| Crystal | Symmetry | System | Theory | Remark | Result |
|---|---|---|---|---|---|
| In5Ga3Te8 | I4/mmm | neutral H interstitial, 32-atom cell | r²SCAN+SOC | - | electronic density of states near the Fermi level (within about 0.4 eV) 0.365 states/eV per atom |
| Fr2HgF6 | Fm-3m | neutral Fr vacancy, 36-atom cell | r2SCAN | doubtful: the average over energy may be far from the value at the Fermi level itself, and can even change the other way | electronic density of states near the Fermi level (within about 0.4 eV) 0.635 states/eV per atom |
| W₃ReSe₄Te₄ | Imm2, no. 44 | substitutional arsenic on the selenium site (As_Se) (next to 3 W), 25% As doping | optB88-vdW | - | electronic density of states near the Fermi level (within about 0.4 eV) 0.419 states/eV per atom |
| GeSi₃C₃Sn | Amm2, no. 38 | substitutional nitrogen on the carbon site (N_C) (4-fold site), 1 out of 12 | HSE06 | - | electronic density of states near the Fermi level (within about 0.4 eV) 0.051 states/eV per atom |
| Sc3Co2Pd | P4/mmm | - | PBEsol | - | electronic density of states near the Fermi level (within about 0.4 eV) 0.562 states/eV per atom; spin polarization P close to the Fermi level 9.46 %; max. atomic spin moment m_s 0.545 Bohr magnetons |
| Rh₁₄CuAl | P4/mmm, no. 123 | - | HSE12s | - | electronic density of states near the Fermi level (within about 0.4 eV) 0.781 states/eV per atom |
| Ir₂Rh | Immm, no. 71 | substitutional palladium on the rhodium site (Pd_Rh), 1 out of 9 | HSE06 | - | electronic density of states near the Fermi level (within about 0.4 eV) 0.765 states/eV per atom |
| NbW3S6Se2 | Amm2 | - | GFN1-xTB (tight binding) | - | electronic density of states near the Fermi level (within about 0.4 eV) 0.352 states/eV per atom |
| copper disulfide | R3̄m, no. 166 | neutral copper-site vacancy (V_Cu), 24-atom supercell | PBEsol | - | electronic density of states near the Fermi level (within about 0.4 eV) 0.406 states/eV per atom |
| TaBi₆O₁₂ | R3̄, no. 148 | - | WC | doubtful: a reported test of magnetic order or of stability may not show what is said of it | electronic density of states near the Fermi level (within about 0.4 eV) 0.416 states/eV per atom |
| Nb₂Mo₃N₅ | P6̄m2, no. 187 | - | SG4 | - | electronic density of states near the Fermi level (within about 0.4 eV) 0.447 states/eV per atom |
| Zr₄C₃P | R3̄m, no. 166 | neutral nitrogen in an interstitial position (Nᵢ), 32-atom supercell | PBEsol | - | electronic density of states near the Fermi level (within about 0.4 eV) 0.198 states/eV per atom |
| Sr₃Ag₂Zn₂P₄ | P3̄m1, no. 164 | substitutional tellurium on the phosphorus site (Te_P) (3-fold site), 1 out of 12 | r2SCAN | - | electronic density of states near the Fermi level (within about 0.4 eV) 0.213 states/eV per atom |
| VB₃ | C2/m, no. 12 | substitutional gallium on the boron site (Ga_B) (4-fold site), 1 out of 18 | r2SCAN | - | electronic density of states near the Fermi level (within about 0.4 eV) 0.194 states/eV per atom |
| NbMoSSe₃ | Pmm2, no. 25 | substitutional tellurium on the sulfur site (Te_S), 1 out of 4 | optB88-vdW | - | electronic density of states near the Fermi level (within about 0.4 eV) 0.549 states/eV per atom |
| CaAgAl₆ | P4/mmm, no. 123 | neutral aluminum-on-calcium antisite (Al_Ca), 32-atom supercell | r²SCAN-L | - | electronic density of states near the Fermi level (within about 0.4 eV) 0.277 states/eV per atom |